Task: estimate the r²SCAN result for ScNbS₂ in P2₁/m.
Answer: formation enthalpy -1.6 eV/atom

Task: estimate the PBE result for LiY₂Sn₂ in P4/mbm.
Answer: volume 26 Å3/atom

Q: What does HSE06 give for Ra₄SrUO₈ in C2/m?
A: The calculated direct band gap is 3.50 eV.

Q: What does r2SCAN+rVV10 give for CsClO4·H2O in C2?
A: The formation enthalpy is -0.9 eV/atom.

Task: estimate the G₀W₀@r2SCAN, before the exciton result for CdSnSeCl₂ in Cmcm.
Answer: calculated G₀W₀ quasiparticle gap (excitonic effects neglected) 3.61 eV

Q: What does rev-vdW-DF2 give for α-sodium hydroxide in Cmcm?
A: The calculated electronic band gap is 2.9 eV.

Q: What does r2SCAN+rVV10 give for barium ditelluride in I4/mcm?
A: The mass density is 5.63 g/cm3, the ΔE vs. competing phases is -5 meV atom⁻¹ and the atomisation energy per atom is 3.84 eV/atom.

Task: estimate the r2SCAN+rVV10 result for Ag2CdSnSe4 in Pmn21.
Answer: shear modulus G 11 GPa and Young's modulus of elasticity 32 GPa

Q: What does r²SCAN give for TmPt4Hg in F-43m (remark: 4f moments left out)?
A: The net spin moment is 0.0 μ_B/atom.

Q: What does r²SCAN give for Li₂CoH₇ in P4₂nm?
A: The formation enthalpy is -0.2 eV/atom.

Q: What does r²SCAN give for lithium gallium hydride in C222₁?
A: The net spin moment is 0.0 μ_B/atom.

Q: What does PBE give for TiNbSi in P-62m?
A: The net spin moment is 0.0 μ_B/atom.